When MgCd3SeTe3 [Cm] is calculated with PBEsol, the hole mass (harmonic mean over directions) is 0.256 m_e, the shear modulus (Hill average) is 13.05 GPa, the Young's modulus (Hill average) is 35.44 GPa, the Poisson's ratio (Hill average) is 0.358, the longitudinal speed of sound in a polycrystal is 3.346 km/s and the transverse speed of sound in a polycrystal is 1.572 km/s.
We ran MS1 on MgTiRhAl [F-43m] and found that its hole mass (harmonic mean over directions) is 0.926 m_e.
We ran BEEF-vdW on Mg3HgSe4 [R-3m] (remark: doubtful: the gap is so narrow that the bands may be inverted) and found that its hole mass (harmonic mean over directions) is 0.517 m_e.
When Cs2Ag2SeTe [P4mm] is calculated with LDA, the hole mass (harmonic mean over directions) is 0.480 m_e.
We ran MS1 on LaAuOSe [P4/nmm] and found that its hole mass (harmonic mean over directions) is 0.445 m_e.
When TaIrSi [F-43m] is calculated with r2SCAN, the hole mass (harmonic mean over directions) is 0.676 m_e.
When Cu2SiCl6 [R3] is calculated with LDA (remark: doubtful), the hole mass (harmonic mean over directions) is 2.776 m_e.
We ran r2SCAN on YPO2S [P3m1] and found that its hole mass (harmonic mean over directions) is 1.556 m_e.